Calculated properties

DFT (PBEsol) run on hexagonal YCd2InO5 (yttrium cadmium indium oxide) (P6_3/mmc) (remark: doubtful) finished: mean electronic dielectric constant ε_∞ = 5.101, isotropically averaged refractive index n(λ → ∞) = 2.259
DFT (r2SCAN) run on marcasite-type OsP2 (Pnnm), +2% [100] uniaxial strain (remark: doubtful) finished: mean electronic dielectric constant ε_∞ = 16.22, isotropically averaged refractive index n(λ → ∞) = 4.027